{"compound": "Ta2AsP", "space_group": "Imm2", "system": "(010) surface, 3.4 Å film", "method": "PBEsol", "valence band maximum below the vacuum level [eV]": 4.9}